Simulation summary

When PdV2Se6 (space group C2/m, no. 12) is calculated with r2SCAN+D3(BJ), the ΔEf is -0.6 eV/atom.
When CTe2 (space group Cmce, no. 64) (at 6 GPa) is calculated with vdW-DF-C09, the frequency of the lowest Γ-point optical mode (negative values denote imaginary frequencies) is -183.0 1/cm.